Computed values

Q: What does r²SCAN give for ScVO3 (space group R-3, rhombohedral) (remark: the magnetic order is undecided)?
A: The net spin moment is 0.0 μB/atom.

Q: What does r²SCAN give for MgFe2Ir4Al (space group P4mm)?
A: The net spin moment is 0.0 μB/atom.

Task: estimate the r²SCAN result for Ac2SiO5 (space group P21/c).
Answer: net spin moment 0.0 μB/atom

Q: What does r²SCAN give for CrFeNi2 (space group C2/m, monoclinic)?
A: The net spin moment is 1.1 μB/atom.

Q: What does r²SCAN give for Mn2Al3 (space group P4132, cubic)?
A: The net spin moment is 0.0 μB/atom.

Task: estimate the HSE06 result for Li4Mn8Fe3AlO16 (space group P-4m2, tetragonal).
Answer: net spin moment 0.2 μB/atom

Q: What does r²SCAN give for MoCo (space group P4/mmm, tetragonal)?
A: The net spin moment is 0.0 μB/atom.

Task: estimate the r2SCAN+U+rVV10 result for TiSbCO5 (space group C2/m, monoclinic).
Answer: net spin moment 0.0 μB/atom

Q: What does r²SCAN give for Co3NiSb4 (space group P-3m1, trigonal)?
A: The net spin moment is 0.0 μB/atom.

Task: estimate the r²SCAN result for TlPd2TiO5 (space group Pmmm) (remark: the magnetic order is undecided).
Answer: net spin moment 0.0 μB/atom

Task: estimate the r²SCAN result for V2Sn (space group I4/mmm, tetragonal).
Answer: net spin moment 0.0 μB/atom

Task: estimate the r²SCAN result for AuScHfO5 (space group P1).
Answer: net spin moment 0.0 μB/atom